Computed values

PBEsol run on Cs2KCrBr6 (Fm-3m), neutral Cs vacancy, 30-atom cell, from the pure elements finished: E_form = 4.4 eV
optB88-vdW run on LaIrAl2 (No. 63) finished: DOS within ~0.2 eV of EF = 0.703 states/eV per atom
r2SCAN+rVV10 run on CrMoAs2 (Pmc21) finished: ΔHf = -0.2 eV per atom
HISS run on Sr2GeO4 (No. 70), (010) surface plane, t_film = 13.0 Å finished: ionization energy = 6.9 eV
PBEsol run on Mg5Ga2 (C2/c), (001) surface, 4.5 Å film (remark: doubtful) finished: DOS within ~0.2 eV of EF = 0.453 states/eV per atom
PBEsol run on CdGa5Al5O16 (No. 8), Zn_Ga center (site 3 of 4), site fraction 1/5 finished: substitution energy E_sub = 2.9 eV
PET-OMat-S (machine-learned potential) run on Pt6Ni2Al (No. 12) finished: ΔHf = -0.3 eV per atom
HSE06 run on Fe5Pt4Ni4 (No. 2), Co_Fe center (next to 4 Fe, 3 Ni and 5 Pt), site fraction 1/10 finished: DOS within ~0.4 eV of EF = 0.328 states/eV per atom, spin polarization ratio near the Fermi energy = -33.73 %, net spin magnetic moment per cell = 41.2 μB, maximum spin magnetic moment on a single atom = 3.443 μB
PBEsol run on V3InO6 (No. 146) finished: power reflection coefficient at 589 nm = 19.30 %, index of refraction n for 589 nm light = 2.224, imaginary refractive index (589 nm) = 0.793, index of refraction n for 193 nm light = 2.314, imaginary refractive index (193 nm) = 1.540
PBEsol run on Mg2LaAs2, (10-11)-cut slab, ca. 10 Å thick, in the ordered crystal's own setting, outermost As sites occupied by Bi finished: work function φ = 4.3 eV
HSE06 run on NbPd2Al3 (No. 123), (101) surface plane, t_film = 8.5 Å finished: work function φ = 4.4 eV
mBEEF run on FrCdP (No. 129), (100) surface plane, t_film = 11.2 Å (remark: doubtful: it includes the strain energy of another functional's geometry) finished: surface energy γ = 0.3 J/m^2
r2SCAN run on CaY2As2 (P4/mbm), (100) surface, 3.9 Å film finished: calculated electronic band gap = 0.0 eV
BLYP+SOC run on Ca2MnI6 (P-31m), sheet, 1 layer finished: electron affinity χ = 3.9 eV
PBEsol+DMFT run on CrPd4, (001)-cut slab, ~8 Å thick, outermost Cr replaced by Ta finished: largest screened d-shell local moment in the paramagnetic phase = 4.385 μB, max. d-shell μ_inst = 4.460 μB
HSE06 run on CaHOF (Pmn21) finished: calculated Eg^dir = 6.913 eV
HSE03 run on La8SiGe7 (No. 8) finished: volume = 27 Å³/atom
PBEsol run on PbTe2 (No. 140), (100) surface plane, t_film = 13.8 Å finished: ionization energy = 4.6 eV
r2SCAN run on PtAuCuIn (No. 119), Mn_Pt center, site fraction 1/8 finished: a = 4.022 Å, lattice parameter c = 7.964 Å, average distance from the impurity site to the 12 nearest atoms = 2.828 Å, change in cell volume per atom = 0.357 %
HSE06 run on YPd2Sb (P63/mmc), (10-10) surface, 11.7 Å film finished: DOS within ~0.2 eV of EF = 0.488 states/eV per atom
PBEsol run on Ir3CuZn4 (I4/mmm), (100) surface, 6.3 Å film finished: surface energy γ = 1.9 J/m^2
r2SCAN run on Ti5O2 (C2/c), (001) surface, 5.4 Å film finished: DOS within ~0.2 eV of EF = 0.847 states/eV per atom
HSE03+SOC run on Y2Pt2Bi (P4/mbm), (100) surface, 7.9 Å film finished: work function φ = 3.4 eV
HSE06 run on NbAs2 (No. 12), Al_As center (8-fold site), site fraction 1/24 finished: calculated HOMO-LUMO gap = 0.000 eV
rVV10 run on Sn2WMo2S10 (No. 1) finished: calculated maximum gap around the Fermi energy = 0.367 eV, calculated HOMO-LUMO gap = 0.367 eV
PBEsol run on ScCuOS (P4/nmm) (remark: without LO-TO splitting) finished: highest-frequency Γ mode without LO–TO splitting = 583 cm^-1
HSE06 run on Cd2SSe (No. 59), (001) surface plane, t_film = 7.8 Å (remark: doubtful: it includes the strain energy of another functional's geometry) finished: surface energy γ = 0.4 J/m^2
SG4 run on Cu3Sb (Pm-3m) finished: calculated electronic band gap = 0.0 eV
r2SCAN run on Sr2AuAg3Al4 (No. 115), neutral Al_Ag center (5-fold site), calculated in a cell of 30 atoms finished: DOS within ~0.4 eV of EF = 0.422 states/eV per atom
r2SCAN run on Li4SiGeS6 (No. 8) finished: volume = 20 Å³/atom
WC run on Cu2CdSiS4 (No. 31), Zr_Cu center, Zr doping level: 25% (remark: doubtful) finished: net spin magnetic moment per cell = 0.332 μB, maximum spin magnetic moment on a single atom = 0.122 μB
PBEsol run on CuIn2Sn2 (No. 15), (010) surface plane, t_film = 11.5 Å finished: mean distance to the closest neighbouring atom = 2.715 Å, vertical distance between the film's topmost and bottommost nuclei = 8.796 Å, minimum atomic pair distance r_min = 2.653 Å